DFT results

According to vdW-DF-C09, tetragonal TaNb2B2 in #127 (+4.5% biaxial strain in the (001) plane) has a density of states within about 0.2 eV of the Fermi level of 0.350 states/eV per atom. According to MACE-MPA-0 (machine-learned potential), cubic Mo4AlSe8 in #216 has a shear modulus (Hill average) of 36.42 GPa, a Young's modulus (Hill average) of 95.27 GPa, an elastic constant C11 of 125.8 GPa, an elastic constant C12 of 61.03 GPa, an elastic constant C44 of 39.39 GPa and a Poisson's ratio (Hill average) of 0.308.